1. reaction (Cp)* → cyclo[CCHCHCHCH]* + H* on Ir(111) precovered with 3.9 N per nm², 1.03 nm² surface supercell: harmonic transition-state theory on rev-vdW-DF2 (remark: this method missed its lab check on clean surfaces' barriers) log10 of the forward rate constant in s⁻¹ (200 °C) 2.6, log10 of the forward rate constant in s⁻¹ (300 °C) 4.6, log10 of the forward rate constant in s⁻¹ (400 °C) 6.1, log10 of the backward rate constant in s⁻¹ (300 °C, per site at unit coverages) 8.4
2. dissociation of adsorbed N2O to adsorbed NO and N on Mo(110) with 2.3 preadsorbed acetylacetonate ligands per nm², 1.75 nm² cell, acac: acetylacetonate: harmonic transition-state theory on RPBE//rev-vdW-DF2 (remark: the layer rearranges into a higher form than its reference, and a lower one may exist; an adsorbed state may be short-lived; it may split as it lands; the layer has a lower arrangement that the search missed; the barrier may be too high, as the path starts above the reactants' lowest state) log10 of the forward rate constant in s⁻¹ (200 °C) 6.1, log10 of the forward rate constant in s⁻¹ (300 °C) 7.3, log10 of the forward rate constant in s⁻¹ (400 °C) 8.2
3. RuCl4(ads) → RuCl3(ads) + Cl(ads) on Ru(0001) at a CH3 precoverage of 5.9 nm⁻², 1.02 nm² surface supercell: harmonic transition-state theory on r2SCAN+rVV10//rev-vdW-DF2 (remark: the same calculation in rev-vdW-DF2 missed its lab check on clean surfaces' barriers; the saddle has no imaginary mode on a rigid slab; the layer rearranges into a higher form than its reference, and a lower one may exist; may be too fast, as any rise to the separated fragments isn't counted; may be bound too weakly, as this method favours another spin) log10 of the forward rate constant in s⁻¹ (200 °C) 10.4, log10 of the forward rate constant in s⁻¹ (300 °C) 10.8, log10 of the forward rate constant in s⁻¹ (400 °C) 11.1, log10 of the reaction probability per collision from the gas (300 °C, if the layer doesn't block it) 0.0
4. dissociation of adsorbed CH3OH into adsorbed CH2OH and H on the Al/Ru-terminated RuAl(110) surface: harmonic transition-state theory on RPBE//rev-vdW-DF2 log10 of the forward rate constant in s⁻¹ (200 °C) 4.4, log10 of the forward rate constant in s⁻¹ (300 °C) 5.8, log10 of the forward rate constant in s⁻¹ (400 °C) 6.7, log10 of the backward rate constant in s⁻¹ (300 °C, per site at unit coverages) 6.3, log10 of the reaction probability per collision from the gas (300 °C) -9.4
5. CH3OH(ads) → CH3(ads) + OH(ads) on Rh(111) at an acac precoverage of 1.3 nm⁻², 1.57 nm² cell, acac: acetylacetonate: harmonic transition-state theory on r2SCAN+rVV10//rev-vdW-DF2 (remark: the same calculation in rev-vdW-DF2 missed its lab check on clean surfaces' barriers; the slab's lower magnetic state isn't used) log10 of the forward rate constant in s⁻¹ (200 °C) -7.6, log10 of the forward rate constant in s⁻¹ (300 °C) -4.0, log10 of the forward rate constant in s⁻¹ (400 °C) -1.4, log10 of the backward rate constant in s⁻¹ (300 °C, per site at unit coverages) -7.2, log10 of the reaction probability per collision from the gas (300 °C, if the layer doesn't block it) -12.3
6. hydrogen elimination from tmeda* yielding CH3N(CH3)CH2CHN(CH3)CH3* + H* on the (110) facet of Co/Si-terminated CoSi2, tmeda: tetramethylethylenediamine: harmonic transition-state theory on rev-vdW-DF2 (remark: this method missed its lab check on barriers) log10 of the forward rate constant in s⁻¹ (200 °C) 6.4, log10 of the forward rate constant in s⁻¹ (300 °C) 7.8, log10 of the forward rate constant in s⁻¹ (400 °C) 8.8, log10 of the backward rate constant in s⁻¹ (300 °C, per site at unit coverages) 4.1, log10 of the reaction probability per collision from the gas (300 °C) -0.1
7. Pt(C2H5)F5* → PtF5* + C2H5* on Pt(111): harmonic transition-state theory on rev-vdW-DF2 (remark: this method missed its lab check on barriers; only an estimate, as no saddle converged) log10 of the forward rate constant in s⁻¹ (200 °C) -5.4, log10 of the forward rate constant in s⁻¹ (300 °C) -2.3, log10 of the forward rate constant in s⁻¹ (400 °C) -0.1, log10 of the backward rate constant in s⁻¹ (300 °C, per site at unit coverages) -1.5
8. the reaction H2* + I* → HI* + H* on Hf/N-terminated HfN(100): harmonic transition-state theory on RPBE//rev-vdW-DF2 (remark: freeing the products takes more than this barrier; the path's real top is probably higher; only an estimate, as no saddle converged; a reactant or product has no intact minimum) log10 of the forward rate constant in s⁻¹ (200 °C, per site at unit coverages) -8.1, log10 of the forward rate constant in s⁻¹ (300 °C, per site at unit coverages) -4.7, log10 of the forward rate constant in s⁻¹ (400 °C, per site at unit coverages) -2.3
9. surface reaction SiHCl3_ad → SiHCl2_ad + Cl_ad on Si-terminated MoSi2(112) (tetragonal phase) in the presence of 5.6 coadsorbed I per nm², 1.24 nm² surface supercell: harmonic transition-state theory on optB88-vdW//rev-vdW-DF2 (remark: the same calculation in rev-vdW-DF2 missed its lab check on clean surfaces' barriers; the surface itself rearranges; the barrier may be too high, as the path starts above the reactants' lowest state; the layer rearranges into a higher form than its reference, and a lower one may exist; the search may have missed a lower arrangement of the layer) log10 of the forward rate constant in s⁻¹ (200 °C) -6.3, log10 of the forward rate constant in s⁻¹ (300 °C) -3.2, log10 of the forward rate constant in s⁻¹ (400 °C) -0.9